Computed values

When the In–Mn complex (In_Ga–Mn_Ga) in wurtzite gallium nitride (charge -1, spin 5/2, about Cs symmetry, nucleus: Ga with 4 N at 1.90 to 1.96 Å, 3.16 Å from the atom with the most spin, mean of 2 alike) is calculated with r2SCAN on HSE06 geometries (remark: the isotropic part lacks core polarization; in a test radical the isotropic part was over 25% off the all-electron value), the isotropic ⁶⁹Ga hyperfine coupling a is 9.61 MHz and the axial ⁶⁹Ga hyperfine coupling b (A∥ = a + 2b) is 0.53 MHz.